crystal, system, functional, remark, result
am-Ga₂O₃, "Ga atom (bonded to 5 O at 1.87 to 2.05 Å) (the higher in coupling of 2 such), undefected host, quenched structure no. 8", HSE06 on r²SCAN geometries, "such values missed their lab check; a learned potential made the glass; the sign means little, as η is near 1", gallium-71 quadrupolar coupling C_Q -12.6 MHz
the aqueous cleavage of the Si-O bond of Si(OH)2F-OSi(OH)3 (a cluster model of SiO2) by acid hydrolysis with H3O⁺, "1 further explicit water, etchant at 1 mol/L, associative path", r²SCAN-D4/SMD//B3LYP-D4, "this method missed its lab check; with so few waters the separated reactants lie too high, so the etchant seems too reactive", "ΔG of the reactant complex vs. separated reactants (25 °C) 26.9 kJ mol⁻¹; activation free energy from the separated reactants to the first transition state (Si–O bond formation) at 25 °C 62.4 kJ mol⁻¹; ΔG of the first intermediate (adduct) vs. separated reactants at 25 °C 61.0 kJ mol⁻¹; G(TS2) − G(separated reactants) for H transfer at 25 °C 86.8 kJ mol⁻¹; relative free energy at 25 °C of the adduct formed as the second intermediate, with the sum of the isolated reactants set to zero 89.2 kJ mol⁻¹; Gibbs energy ΔG of transition state 3 (hydrogen transfer step) with respect to infinitely separated reactants at 25 °C 88.1 kJ mol⁻¹"